According to PBE0, a vacancy of O next to interstitial H in cubic Y2O3 [Ia-3] has a binding energy E_b for V_O^2+ + H_i^+ → (V_O-H_i)^3+ (positive if bound) of -0.49 eV, a binding energy E_b for V_O^0 + H_i^- → (V_O-H_i)^- (positive if bound) of 0.07 eV and a binding energy E_b for V_O^- + H_i^- → (V_O-H_i)^2- (positive if bound) of -0.12 eV.